Q: What does BEEF-vdW give for ordered Zn₀.₅Hg₀.₅Se (P4̄m2, no. 115)?
A: The mixing energy relative to ZnSe and HgSe in the F4̄3m structure is 18.57 meV/atom.